Calculated properties

compound	symmetry	system	functional	volume [Å³ per atom]
rhombohedral perovskite BiAlO₃	-	-	MACE-MPA-0 (machine-learned potential)	11.6
TaMoAsP	Imm2, orthorhombic	uniaxial [100] strain of -0.75%	r²SCAN	15.9
Sc3Ga	Pm-3m	-	PBEsol	20.2
Ba3Cu4Sb4	C2/m	at 2 GPa	PBEsol	24.8
half-Heusler YNiBi	F-43m	-1% biaxial strain in the (001) plane	optB88-vdW	22.3
Ru₁₂Al₂Ge	I4/m, tetragonal	-	PBEsol	13.5
Pt₄Ni₃Ga	I4/mmm, tetragonal	-	MACE-MPA-0 (machine-learned potential)	13.7
TeS	P6₃mc, hexagonal	-	r²SCAN	39.9